DFT results

Crystal & Symmetry & System & Functional & Remark & Ballistic conductance divided by width (Gb/W) [G₀/nm] & Sharvin conductance per unit cross section GSh/A [×10¹⁵ S/m²] & (G_bal/A)/(G_bal/A)_bulk & σ/σ_bulk in the constant relaxation time approximation with τ = τ_bulk & Ballistic conductance normalized to the clean-film value in the same crystallographic direction \\
\hline
Cu & Fm-3m & free-standing 1.24 nm thick (111) film, 6 atomic layers, with 9 F atoms/nm² adsorbed in an ordered layer on the top face, 300 K, current along [1-21] & PBEsol on rescaled r²SCAN geometries & not checked against measurements & 15.6 & 0.977 & 0.859 & 0.705 & 0.859 \\